Relaxed structures from a DFT study of Si on Al's site at the As core of the 90° Shockley partial in AlAs (F-43m)

They can include metastable forms and reference structures, such as a clean host or a free molecule. Learned potentials proposed many of the starting structures, and made any amorphous part.

The defect in the dipole's cell (Al287As288Si, charge +1), relaxed in r2SCAN:
576
Lattice="19.6482 -19.728 0.0167 22.0094 19.728 -0.0284 0 0 16.0645" pbc="T T T"
Al 22.733 -16.027 0.012
As 15.681 -13.555 0.01
Al 18.01 -12.732 0.01
As 10.991 -10.264 0.024
As 17.981 -10.268 0.007
Al 20.304 -9.45 0.006
As 20.347 -6.985 0.004
As 27.223 -7.015 0.01
Al 29.527 -6.251 0.003
Al 22.664 -6.163 0.005
Al 8.612 -6.123 0.018
As 36.277 -3.8 -0.006
As 8.518 -3.668 0.018
Al 3.814 -2.864 0.009
Al 18.215 -2.867 0
Al 25.13 -2.848 0.012
As 18.582 -0.425 -0.006
Al 1.099 0.416 0.013
Al 7.929 0.4 0.038
As 35.475 2.833 0.009
As 21.195 2.878 -0.004
Al 23.52 3.719 -0.003
Al 37.804 3.712 -0.015
Al 16.686 3.755 0
As 30.653 6.116 0.04
As 16.754 6.198 0.008
As 23.636 6.174 0.001
Al 19.05 7.001 0.002
Al 25.966 6.988 0.007
Al 32.992 6.977 0.005
As 12.156 9.416 -0.007
As 19.067 9.453 0.007
As 26.002 9.45 0.002
Al 14.459 10.205 0.029
Al 21.368 10.282 -0.003
Al 28.328 10.281 0.013
As 21.323 12.741 -0.008
As 28.3 12.745 -0.005
Al 16.725 13.477 -0.003
Al 23.632 13.566 -0.011
As 23.51 16.025 -0.024
Al 18.885 16.828 -0.023
As 3.434 -0.418 0.071
Al 30.641 3.636 0.101
As 14.434 12.655 0.077
Al 31.929 -2.991 0.199
Al 13.976 0.614 0.251
As 32.475 -0.596 0.743
Al 11.651 0.603 1.361
As 34.776 -0.616 1.748
As 12.262 -3.575 1.859
Al 24.36 0.437 1.949
As 10.969 2.93 1.921
As 16.976 -16.843 2.013
Al 19.292 -16.015 2.017
As 19.173 -13.558 2.016
As 26.063 -13.528 1.99
Al 14.483 -12.756 2.02
Al 21.486 -12.74 2.014
As 14.478 -10.275 2.014
As 21.45 -10.279 2.011
As 28.336 -10.282 1.999
Al 23.755 -9.457 2.013
Al 30.647 -9.526 2.005
Al 9.831 -9.395 2.036
Al 16.816 -9.445 2.017
As 30.636 -7.079 2.008
As 16.861 -6.976 2.02
As 23.786 -6.996 2.011
As 9.844 -6.904 2.024
Al 19.198 -6.159 2.014
Al 26.091 -6.198 2.015
Al 12.195 -6.058 1.953
As 5.03 -3.67 2.026
As 19.345 -3.696 2.014
As 26.193 -3.731 2.008
Al 35.134 -3.051 2.009
Al 21.684 -2.859 1.999
Al 28.478 -2.917 2.013
Al 14.705 -2.815 1.986
As 28.854 -0.474 1.954
As 22.021 -0.409 1.987
Al 17.545 0.41 2.034
Al 39.318 0.433 1.967
As 4.225 2.868 1.999
As 17.768 2.87 2.008
As 24.695 2.881 1.993
Al 34.205 3.594 2.021
Al 20.068 3.706 2.011
Al 27.062 3.678 2.004
Al 6.489 3.75 1.962
Al 13.234 3.791 1.972
As 27.145 6.145 2.008
As 34.151 6.087 2.004
As 13.295 6.228 2.007
As 20.179 6.165 2.011
Al 8.713 7.001 1.958
Al 15.603 6.982 2.016
Al 22.486 7.001 2.01
As 15.612 9.428 2.034
As 29.517 9.449 2.022
As 22.522 9.462 2.008
Al 17.908 10.249 2.016
Al 24.84 10.289 2.009
As 17.867 12.704 2.017
As 24.811 12.753 2.001
Al 20.158 13.545 2.002
Al 27.133 13.594 2.005
As 20.034 16.004 1.987
Al 22.324 16.847 1.983
As 21.984 19.302 1.983
Al 32.932 -6.311 2.117
Al 7.358 -2.792 2.06
As 15.272 -0.42 2.064
Al 4.642 0.421 2.054
Al 29.488 6.966 2.052
As 32.861 -3.87 2.244
As 7.021 -0.344 2.179
As 31.769 2.788 2.158
Al 31.085 0.424 2.485
As 11.796 -0.388 3.676
Al 11.205 -2.76 3.929
As 38.111 -0.425 3.916
Al 27.699 0.42 3.911
Al 35.74 0.422 3.889
Al 9.865 3.779 3.95
As 20.441 -16.853 4.023
Al 22.744 -16.028 4.027
As 15.678 -13.564 4.023
As 22.628 -13.57 4.022
Al 24.927 -12.75 4.015
Al 18.007 -12.739 4.022
As 10.994 -10.272 4.036
As 17.98 -10.277 4.021
As 24.882 -10.296 4.017
Al 20.302 -9.458 4.019
Al 27.184 -9.506 4.01
Al 13.32 -9.397 4.015
As 27.184 -7.062 4.018
As 20.343 -6.996 4.017
As 13.341 -6.908 3.994
Al 29.494 -6.343 4.022
Al 22.656 -6.166 4.017
Al 15.701 -6.12 4.026
Al 8.687 -6.005 4.035
As 29.49 -3.92 3.99
As 36.268 -3.775 4.041
As 15.81 -3.654 4.034
As 22.789 -3.705 4.011
As 8.716 -3.49 4.039
Al 3.792 -2.874 4.025
Al 18.193 -2.852 4.02
Al 25.099 -2.876 4.014
As 3.44 -0.422 4.016
As 25.402 -0.423 3.98
Al 1.121 0.42 3.997
Al 14.091 0.391 4.039
Al 20.917 0.423 4.03
As 28.217 2.838 4.035
As 14.324 2.864 3.966
As 21.212 2.875 4.013
As 35.453 2.862 4.01
As 7.563 3.012 3.997
Al 16.621 3.685 4.008
Al 23.537 3.715 4.007
Al 37.798 3.704 3.987
As 16.722 6.145 4.022
As 9.857 6.227 3.96
As 23.651 6.176 4.012
Al 12.152 7.014 4.006
Al 19.024 6.971 4.017
Al 25.98 7 4.015
Al 32.994 6.968 4.02
As 19.053 9.428 4.02
As 12.144 9.457 4.014
As 26.026 9.471 4.013
Al 14.461 10.205 4.045
Al 21.355 10.268 4.016
Al 28.356 10.322 4.022
As 21.314 12.728 4.01
As 28.362 12.808 4.008
Al 16.718 13.495 4.03
Al 23.622 13.556 4.006
As 23.495 16.014 3.993
Al 18.871 16.848 3.981
As 18.581 -0.41 4.08
As 30.65 6.114 4.084
As 14.441 12.645 4.087
Al 30.624 3.635 4.154
Al 31.699 -3.04 4.262
Al 8.045 0.612 4.271
As 31.189 -0.623 4.804
Al 10.367 0.601 5.383
As 28.88 -0.623 5.784
As 34.804 -0.482 5.926
Al 39.3 0.42 5.935
As 10.979 2.936 5.937
As 16.956 -16.853 6.024
Al 19.28 -16.027 6.03
As 19.164 -13.567 6.033
As 26.061 -13.528 6.037
Al 14.516 -12.718 6.031
Al 21.479 -12.749 6.031
As 21.441 -10.288 6.029
As 28.336 -10.281 6.018
As 14.493 -10.249 6.02
Al 23.747 -9.466 6.022
Al 30.643 -9.508 6.043
Al 9.832 -9.398 6.043
Al 16.828 -9.438 6.027
As 16.871 -6.977 6.022
As 23.772 -7.009 6.025
As 9.844 -6.908 6.039
Al 19.203 -6.161 6.025
Al 26.078 -6.222 6.024
Al 12.193 -6.058 6.023
As 26.16 -3.768 6.022
As 5.007 -3.702 6.024
As 19.344 -3.703 6.02
As 12.255 -3.571 6.023
Al 28.464 -3.041 6.002
Al 21.676 -2.864 6.022
Al 35.121 -2.946 6.036
Al 7.322 -2.809 6.03
As 22.041 -0.418 6.028
Al 24.352 0.444 6.006
As 4.215 2.873 6.025
As 17.746 2.864 6.02
As 24.682 2.889 6.021
Al 6.489 3.749 6.03
Al 13.265 3.727 5.981
Al 20.06 3.693 6.017
Al 27.032 3.708 6.022
As 13.287 6.183 6.002
As 20.174 6.155 6.023
As 27.136 6.168 6.031
As 34.198 6.165 6.027
Al 8.714 6.998 5.98
Al 15.59 6.969 6.03
Al 22.484 6.99 6.02
As 22.519 9.45 6.021
As 29.513 9.465 6.038
Al 17.905 10.235 6.027
Al 24.838 10.274 6.021
As 17.871 12.688 6.027
As 24.802 12.736 6.012
Al 20.156 13.551 6.014
Al 27.122 13.571 6.011
As 20.027 16.014 5.994
Al 22.321 16.854 5.997
As 22 19.313 5.972
As 30.636 -7.064 6.052
Al 32.939 -6.303 6.108
Al 14.67 -2.793 6.063
As 6.748 -0.41 6.103
Al 4.474 0.411 6.062
Al 17.377 0.417 6.073
Al 34.278 3.704 6.052
Al 29.477 6.989 6.068
As 15.605 9.419 6.051
As 32.9 -3.861 6.19
As 14.995 -0.348 6.186
As 31.945 2.838 6.176
Al 32.598 0.463 6.487
As 10.221 -0.406 7.681
Al 10.839 -2.784 7.936
Al 27.937 0.424 7.911
Al 35.963 0.4 7.886
As 20.431 -16.856 8.04
Al 22.732 -16.027 8.044
As 15.68 -13.556 8.043
As 22.631 -13.564 8.039
Al 18.009 -12.733 8.043
Al 24.92 -12.708 8.031
As 17.978 -10.27 8.04
As 24.895 -10.256 8.031
Al 20.301 -9.452 8.037
Al 27.204 -9.467 8.024
Al 13.328 -9.423 8.033
As 13.37 -6.951 8.01
As 20.341 -6.988 8.038
As 27.227 -7.008 8.032
Al 22.657 -6.164 8.033
Al 15.721 -6.146 8.033
As 36.265 -3.798 8.027
As 8.519 -3.668 8.05
As 15.859 -3.69 8.03
As 22.797 -3.698 8.033
Al 3.813 -2.864 8.041
Al 18.218 -2.869 8.036
Al 25.112 -2.862 8.016
As 18.585 -0.426 8.027
As 25.561 -0.418 7.954
As 38.261 -0.436 7.974
Al 1.098 0.415 8.045
Al 20.898 0.425 8.014
As 35.474 2.833 8.042
As 7.627 2.877 8.011
As 21.199 2.875 8.029
As 28.247 2.858 8.009
As 14.403 3.015 8.014
Al 23.524 3.717 8.027
Al 37.802 3.711 8.018
Al 9.883 3.762 7.951
Al 16.686 3.756 8.03
As 9.853 6.208 7.983
As 16.754 6.199 8.038
As 23.638 6.173 8.033
Al 12.157 6.983 8.013
Al 19.049 7.001 8.032
Al 25.968 6.985 8.043
Al 32.992 6.978 8.038
As 12.148 9.429 8.026
As 26.003 9.448 8.036
As 19.067 9.453 8.037
Al 21.367 10.282 8.029
Al 28.329 10.281 8.046
As 21.322 12.742 8.023
As 28.301 12.745 8.028
Al 16.717 13.48 8.03
Al 23.631 13.566 8.02
As 23.509 16.025 8.006
Al 18.877 16.827 8.009
As 10.991 -10.263 8.056
Al 29.531 -6.223 8.053
Al 8.613 -6.123 8.05
As 29.603 -3.752 8.062
As 3.434 -0.418 8.103
Al 7.929 0.4 8.07
Al 30.638 3.638 8.134
As 30.655 6.117 8.074
Al 14.454 10.212 8.061
As 14.424 12.663 8.106
Al 31.918 -3.015 8.255
Al 13.977 0.615 8.282
As 32.476 -0.611 8.773
Al 11.65 0.604 9.393
As 34.775 -0.616 9.783
As 12.262 -3.575 9.891
As 16.976 -16.843 10.045
Al 19.293 -16.015 10.049
As 19.173 -13.558 10.048
As 26.064 -13.527 10.023
Al 21.486 -12.74 10.046
As 14.478 -10.276 10.047
As 21.45 -10.279 10.043
As 28.336 -10.28 10.028
Al 23.756 -9.456 10.042
Al 30.646 -9.522 10.048
As 23.787 -6.996 10.039
Al 19.198 -6.159 10.048
Al 26.091 -6.198 10.03
Al 12.195 -6.058 9.986
As 26.197 -3.731 10.027
Al 21.683 -2.859 10.041
Al 28.484 -2.92 10.046
Al 14.705 -2.815 10.018
As 28.851 -0.475 9.974
As 22.024 -0.409 10.02
Al 24.364 0.435 9.959
Al 39.32 0.433 10
As 4.225 2.868 10.031
As 10.969 2.931 9.953
As 17.768 2.87 10.039
As 24.697 2.878 10.027
Al 20.068 3.706 10.039
Al 27.064 3.67 10.043
Al 6.489 3.751 9.995
Al 13.234 3.792 10.002
As 27.147 6.139 10.049
As 34.15 6.085 10.036
As 13.295 6.229 10.036
As 20.179 6.165 10.041
Al 8.713 7.002 9.989
Al 15.603 6.983 10.046
Al 22.486 7.001 10.041
As 22.522 9.462 10.039
Al 17.908 10.249 10.046
Al 24.84 10.289 10.041
As 17.867 12.704 10.046
As 24.811 12.753 10.032
Al 20.158 13.545 10.033
Al 27.133 13.594 10.037
As 20.034 16.004 10.016
Al 22.324 16.848 10.014
As 21.985 19.302 10.017
Al 14.482 -12.757 10.053
Al 9.831 -9.396 10.068
Al 16.816 -9.445 10.05
As 30.635 -7.073 10.058
As 16.861 -6.976 10.054
As 9.844 -6.905 10.056
As 5.03 -3.67 10.058
As 19.345 -3.696 10.056
Al 35.142 -3.047 10.054
Al 7.357 -2.792 10.091
As 15.272 -0.42 10.096
Al 4.642 0.421 10.086
Al 17.545 0.41 10.064
Al 34.205 3.592 10.054
Al 29.488 6.965 10.085
As 15.612 9.429 10.062
As 29.517 9.448 10.055
Al 32.935 -6.316 10.158
As 7.022 -0.344 10.211
As 31.767 2.779 10.192
As 32.873 -3.876 10.297
Al 31.081 0.412 10.505
As 11.795 -0.388 11.708
As 38.113 -0.425 11.95
Al 27.686 0.399 11.916
Al 35.742 0.422 11.918
Al 24.927 -12.75 12.047
As 24.882 -10.294 12.048
Al 27.186 -9.515 12.041
Al 13.319 -9.397 12.047
As 27.181 -7.065 12.04
As 13.34 -6.908 12.027
Al 22.663 -6.165 12.045
Al 25.117 -2.86 12.015
Al 11.204 -2.76 11.961
As 3.441 -0.422 12.048
As 25.39 -0.415 12.01
Al 1.123 0.421 12.029
As 14.324 2.864 11.996
As 21.209 2.878 12.044
As 35.455 2.862 12.042
As 7.563 3.011 12.029
Al 16.621 3.685 12.038
Al 23.533 3.715 12.036
Al 37.801 3.705 12.019
Al 9.865 3.777 11.982
As 9.857 6.226 11.992
As 23.65 6.176 12.044
Al 12.154 7.007 12.039
Al 19.024 6.97 12.048
Al 25.979 7.001 12.048
As 12.15 9.448 12.047
As 19.054 9.428 12.05
As 26.025 9.472 12.045
Al 21.355 10.268 12.047
As 21.315 12.728 12.04
As 28.362 12.808 12.04
Al 23.622 13.557 12.037
As 23.496 16.015 12.024
Al 18.881 16.849 12.015
As 20.441 -16.852 12.055
Al 22.745 -16.027 12.059
As 15.68 -13.563 12.055
As 22.628 -13.569 12.054
Al 18.009 -12.737 12.055
As 10.993 -10.273 12.068
As 17.983 -10.275 12.053
Al 20.305 -9.455 12.051
As 20.35 -6.992 12.051
Al 29.49 -6.37 12.079
Al 15.7 -6.12 12.059
Al 8.686 -6.005 12.067
As 29.485 -3.911 12.091
As 36.282 -3.777 12.077
As 15.807 -3.654 12.068
As 22.81 -3.703 12.056
As 8.715 -3.49 12.071
Al 3.793 -2.874 12.056
Al 18.189 -2.85 12.055
As 18.579 -0.408 12.112
Al 14.091 0.391 12.07
Al 20.915 0.427 12.058
As 28.221 2.814 12.084
As 16.722 6.145 12.052
As 30.649 6.109 12.116
Al 32.994 6.965 12.052
Al 14.466 10.197 12.078
Al 28.355 10.322 12.055
As 14.451 12.637 12.121
Al 16.726 13.492 12.063
Al 30.628 3.63 12.186
Al 31.731 -3.042 12.314
Al 8.045 0.611 12.303
As 31.187 -0.641 12.845
Al 10.366 0.6 13.415
As 28.865 -0.674 13.822
Si 28.483 -3.04 14.026
As 34.799 -0.483 13.953
Al 39.302 0.423 13.967
Al 24.34 0.452 14.037
As 10.979 2.934 13.969
Al 13.266 3.722 14.013
Al 20.057 3.696 14.048
As 13.29 6.177 14.034
Al 8.715 6.993 14.012
As 24.801 12.737 14.044
Al 20.161 13.551 14.046
Al 27.121 13.572 14.043
As 20.035 16.014 14.027
Al 22.327 16.855 14.03
As 22.002 19.314 14.005
As 16.959 -16.851 14.056
Al 19.283 -16.023 14.062
As 19.168 -13.562 14.065
As 26.061 -13.529 14.07
Al 14.517 -12.717 14.064
Al 21.484 -12.743 14.063
As 21.45 -10.278 14.062
As 28.337 -10.284 14.051
As 14.494 -10.249 14.052
Al 23.758 -9.456 14.054
Al 30.65 -9.529 14.077
Al 9.831 -9.399 14.075
Al 16.829 -9.437 14.06
As 30.653 -7.083 14.087
As 16.873 -6.975 14.054
As 23.79 -6.988 14.057
As 9.843 -6.909 14.071
Al 32.956 -6.317 14.144
Al 19.206 -6.159 14.057
Al 26.11 -6.237 14.058
Al 12.192 -6.058 14.055
As 5.007 -3.702 14.056
As 19.347 -3.7 14.052
As 26.227 -3.737 14.052
As 12.252 -3.572 14.055
Al 21.679 -2.859 14.053
Al 35.139 -2.946 14.069
Al 7.322 -2.809 14.062
Al 14.666 -2.792 14.095
As 6.748 -0.411 14.135
As 22.034 -0.414 14.06
Al 4.474 0.411 14.095
Al 17.376 0.419 14.105
As 4.215 2.873 14.057
As 17.744 2.866 14.052
As 24.676 2.892 14.053
Al 6.489 3.748 14.063
Al 27.027 3.703 14.054
Al 34.284 3.705 14.084
As 20.172 6.157 14.055
As 27.135 6.163 14.062
As 34.199 6.165 14.059
Al 15.593 6.965 14.062
Al 22.483 6.99 14.051
Al 29.476 6.987 14.099
As 15.61 9.414 14.084
As 22.519 9.451 14.053
As 29.512 9.464 14.069
Al 17.909 10.233 14.06
Al 24.836 10.276 14.052
As 17.877 12.685 14.06
As 32.922 -3.874 14.229
As 14.993 -0.347 14.218
As 31.949 2.837 14.206
Al 32.598 0.466 14.527
As 10.221 -0.406 15.714
Al 35.961 0.401 15.916
As 13.37 -6.951 16.041
As 29.579 -3.744 16.027
Al 10.839 -2.784 15.969
As 25.543 -0.41 15.99
As 38.26 -0.435 16.004
Al 20.894 0.429 16.049
Al 27.907 0.413 15.985
As 28.248 2.845 16.031
As 7.627 2.876 16.043
As 14.403 3.014 16.048
Al 9.883 3.76 15.984
As 9.853 6.206 16.016
Al 12.16 6.972 16.045
As 20.431 -16.855 16.073
As 22.63 -13.564 16.072
Al 24.92 -12.709 16.064
As 24.894 -10.255 16.065
Al 27.205 -9.478 16.059
Al 13.327 -9.423 16.065
Al 15.72 -6.145 16.064
As 15.856 -3.689 16.06
As 22.818 -3.697 16.05
